amorphous InGaZnO4 quenched at 3 K/ps, Zn atom (neighbours O at 2.00, 2.03, 2.05 and 2.23 Å; H at 1.79 Å; nearest metal In at 2.93 Å; 1.79 Å from the defect) at interstitial H (charge -1; as H on metal; nearest metals Zn at 1.8 Å, In at 1.9 Å, Zn at 2.5 Å, In at 3.4 Å and Zn at 3.5 Å) by HSE06 on r2SCAN geometries (remark: such values missed their lab check; a learned potential made the glass; usually not the lowest form at this charge; includes a lasting rearrangement of the glass) -> electric quadrupole interaction constant C_Q(⁶⁷Zn) 27.2 MHz, EFG asymmetry parameter η 0.32